First-principles data

Task: estimate the DFT (LDA) result for Zr3CoBi (P21/m).
Answer: DOS near E_F (about ±0.2 eV) 0.868 states/eV per atom